Calculated properties

4H-SiC(0001) surface with one OH bonded to each topmost Si atom, Br atom (bonded to Hf; accepting an H bond from O; one of 4 alike) of intact adsorbed HfBr4, θ = 1.02 nm⁻² / r2SCAN ΔSCF on r2SCAN+rVV10 geometries (remark: not checked against measurements; an idealized termination) / ΔBE(Br 3d5/2) vs. Br bonded to Hf in HfBr4(g) -3.46 eV / initial-state contribution to the Br 3d5/2 core-level shift relative to Br bonded to Hf in gas-phase HfBr4 -2.32 eV / Br 3d5/2 core-level shift minus its initial-state part, relative to Br bonded to Hf in gas-phase HfBr4 -1.14 eV
Si3N4 (amorphous, 4.3 NH2 + 4.3 NH per nm²), Br atom (no bond to the surface; accepting 3 H bonds from N) of reacted HBr (split into Br (with no bond to the surface) and H (on N)), θ = 0.86 nm⁻² / HSE06 ΔSCF on r2SCAN+rVV10 geometries (remark: not checked against measurements; one small patch, and a learned potential made the glass; the surface is metastable, as it has a lower form; other products may be lower) / ΔBE(Br 3d5/2) vs. Br bonded to H in HBr(g) -6.08 eV
a-Al2O3 with OH coverage of 7.2 nm⁻², Br atom (no bond to the surface; accepting 3 H bonds from O) of reacted HBr (split into Br (with no bond to the surface) and H (on O)), θ = 0.90 nm⁻² / HSE06 ΔSCF on r2SCAN+rVV10 geometries (remark: not checked against measurements; one small patch, and a learned potential made the glass; the surface is metastable, as it has a lower form; other products may be lower) / ΔBE(Br 3d5/2) vs. Br bonded to H in HBr(g) -3.89 eV
a-SiO2 with OH coverage of 4.1 nm⁻², Br atom (bonded to Hf; accepting an H bond from O; one of 4 alike) of intact adsorbed HfBr4, θ = 0.69 nm⁻² / HSE06 ΔSCF on r2SCAN+rVV10 geometries (remark: not checked against measurements; one small patch, and a learned potential made the glass; the surface is metastable, as it has a lower form) / ΔBE(Br 3d5/2) vs. Br bonded to Hf in HfBr4(g) -1.74 eV
pristine RuAl (110) facet, Br atom (in Br3Ti; bonded to Ti, and to Ru of the surface; one of 3 alike) of reacted TiBr4 (split into Br3Ti (on Al and Ru) and Br (on Ru)), θ = 1.00 nm⁻² / RPBE ΔSCF on r2SCAN+rVV10 geometries (remark: not checked against measurements; other products may be lower) / BE(Br 3d5/2) + Φ(adsorbate-free surface) − BE(Br 3d5/2, Br bonded to Ti in TiBr4 gas) -2.19 eV
pristine Cu(111), Br atom (bonded to 3 Cu of the surface) of reacted HBr (split into Br (on Cu) and H (on Cu)), θ = 1.14 nm⁻² / RPBE ΔSCF on r2SCAN+rVV10 geometries (remark: not checked against measurements; other products may be lower) / BE(Br 3d5/2) + Φ(adsorbate-free surface) − BE(Br 3d5/2, Br bonded to H in HBr gas) -3.92 eV
Si(100)-2×1 surface saturated with H–Si–Si–OH dimers, all oriented the same way within a row, Br atom (bonded to Hf; one of 4 alike) of intact adsorbed HfBr4, θ = 0.85 nm⁻² / PBEsol ΔSCF on r2SCAN+rVV10 geometries (remark: not checked against measurements) / ΔBE(Br 3d5/2) vs. Br bonded to Hf in HfBr4(g) -2.15 eV
bare CoSi2(111), ending in a Si-Co-Si trilayer, Br atom (bonded to Si and Co of the surface; one of 2 alike) of reacted Br2 (split into 2 × Br (on Co and Si)), coverage 0.91 per nm² / r2SCAN ΔSCF on r2SCAN+rVV10 geometries (remark: not checked against measurements; other products may be lower) / shift in the bromine 3d5/2 binding energy with respect to bromine bonded to bromine in gaseous Br2, once the adsorbate-free surface's work function is added -3.24 eV / Br 3d5/2 XPS shift, initial-state part (ref. Br bonded to Br in Br2 gas, Φ of adsorbate-free surface added) -0.02 eV / screening contribution to the Br 3d5/2 binding energy shift vs. Br bonded to Br in gaseous Br2 (adsorbate-free surface work function added) -3.22 eV
(111) surface of iridium with 25% of its fcc hollows occupied by oxygen in a 2×2 superstructure, Br atom (bonded to H, and to Ir of the surface; donating an H bond to O) of intact adsorbed HBr, θ = 0.98 nm⁻² / PBEsol ΔSCF on r2SCAN+rVV10 geometries (remark: not checked against measurements; at best metastable, as a reacted form is lower) / BE(Br 3d5/2) + Φ(adsorbate-free surface) − BE(Br 3d5/2, Br bonded to H in HBr gas) -1.43 eV
TiN(111), with a full layer of O in the places of the next N, and H on one O in three, Br atom (no bond to the surface; accepting 2 H bonds from O) of reacted HBr (split into Br (with no bond to the surface) and H (on O)), coverage 1.08 per nm² / RPBE ΔSCF on r2SCAN+rVV10 geometries (remark: not checked against measurements; an idealized termination; other products may be lower) / BE(Br 3d5/2) + Φ(adsorbate-free surface) − BE(Br 3d5/2, Br bonded to H in HBr gas) -5.99 eV